DFT results

At the HSE06 on r2SCAN geometries level, a Zn atom (bonded to 5 O at 1.97 to 2.47 Å) in non-crystalline Ga-Zn oxide of metal composition Ga:Zn = 1:2 (defect-free, melt-quenched sample 4) (remark: such values missed their lab check; a learned potential made the glass) shows a quadrupole coupling C_Q of ⁶⁷Zn of 17.6 MHz.
According to HSE06 on r2SCAN geometries, a Zn atom (bonded to 4 O at 1.94 to 2.01 Å) (the higher in coupling of 2 such) in non-crystalline Ga-Zn oxide of metal composition Ga:Zn = 1:1 (defect-free, melt-quenched sample 8) (remark: such values missed their lab check; a learned potential made the glass) has a quadrupole coupling C_Q of ⁶⁷Zn of -8.6 MHz.
According to LAK on r2SCAN geometries, a Zn atom (with a share of the trapped electrons; neighbours O at 1.98, 2.02 and 2.06 Å; nearest metal In at 2.71 Å; 1.79 Å from the defect) at an O vacancy with one H 3.9 Å away (charge -1; as H on metal; the missing O was bonded to 1 In and 3 Zn; the metals nearest to the vacant site are In at 1.7 Å, Zn at 1.8 Å, In at 2.4 Å, In at 2.5 Å and Zn at 3.2 Å) in non-crystalline In-Zn oxide of metal composition In:Zn = 1:2 (remark: such values missed their lab check; a learned potential made the glass; it may ionize in a larger cell; metals trap two of the electrons, and in HSE06 such forms are almost never as stable as charge +1; includes a lasting rearrangement of the glass) has a quadrupole coupling C_Q of ⁶⁷Zn of -13.3 MHz and a field-gradient asymmetry η of 0.58.
At the HSE06 on r2SCAN geometries level, a Zn atom (with a share of the trapped electrons; neighbours O at 1.99, 2.06 and 2.12 Å; nearest metal Zn at 2.38 Å; 4.31 Å from the defect) at interstitial H (charge -1; as a hydroxyl; nearest metals Ga at 2.4 Å, Zn at 2.6 Å, Zn at 2.7 Å, Zn at 3.1 Å and Ga at 3.2 Å) in non-crystalline Ga-Zn oxide of metal composition Ga:Zn = 2:1 (remark: such values missed their lab check; a learned potential made the glass; metals trap two of the electrons) shows a quadrupole coupling C_Q of ⁶⁷Zn of -14.8 MHz and a field-gradient asymmetry η of 0.27.
At the r²SCAN level, a Zn atom (bonded to 4 O; to 5 O without the defect; 3.26 Å from the defect) at interstitial H (charge -1; as H on metal; nearest metals Zn at 1.7 Å, In at 1.8 Å, Zn at 2.7 Å, Zn at 2.8 Å and Zn at 3.0 Å) in amorphous oxide with a metal composition of In:Ga:Zn = 2:1:3 (remark: such values missed their lab check; a learned potential made the glass; usually not the lowest form at this charge; includes a lasting rearrangement of the glass; the sign means little, as η is near 1) shows a quadrupole coupling C_Q of ⁶⁷Zn of 27.1 MHz and a field-gradient asymmetry η of 0.95.
At the r²SCAN level, a Zn atom (bonded to 4 O; 3.30 Å from the defect) at interstitial H (charge -1; as a hydroxyl; nearest metals Zn at 2.4 Å, Zn at 2.9 Å, In at 2.9 Å, Zn at 2.9 Å and In at 3.0 Å) in non-crystalline In-Zn oxide of metal composition In:Zn = 1:3 (remark: such values missed their lab check; a learned potential made the glass; it may ionize in a larger cell; metals trap two of the electrons, and in HSE06 such forms are almost never as stable as charge +1; includes a lasting rearrangement of the glass) shows a quadrupole coupling C_Q of ⁶⁷Zn of 36.8 MHz and a field-gradient asymmetry η of 0.45.
At the HSE06 on r2SCAN geometries level, a Zn atom (bonded to 4 O; 3.96 Å from the defect) at an O vacancy holding one H (charge -1; as H on metal; the missing O was bonded to 2 Ga and 1 Zn; nearest metals Ga at 1.4 Å, Ga at 1.6 Å, Zn at 1.7 Å, Zn at 3.2 Å and Zn at 3.3 Å) in non-crystalline Ga-Zn oxide of metal composition Ga:Zn = 1:5 (remark: such values missed their lab check; a learned potential made the glass; it may ionize in a larger cell; metals trap two of the electrons, and in HSE06 such forms are almost never as stable as charge +1; the sign means little, as η is near 1) shows a quadrupole coupling C_Q of ⁶⁷Zn of -23.6 MHz.
According to HSE06 on r2SCAN geometries, a Zn atom (neighbours O at 1.90, 1.91 and 2.00 Å; nearest metal Zn at 3.03 Å; 2.76 Å from the defect) at an O vacancy (charge +2; the missing O was bonded to 3 In and 1 Zn; nearest metals In at 2.3 Å, In at 2.4 Å, In at 2.7 Å, Zn at 2.8 Å and Zn at 3.2 Å) in non-crystalline In-Zn oxide of metal composition In:Zn = 1:5 (remark: such values missed their lab check; a learned potential made the glass) has a quadrupole coupling C_Q of ⁶⁷Zn of 48.5 MHz and a field-gradient asymmetry η of 0.52.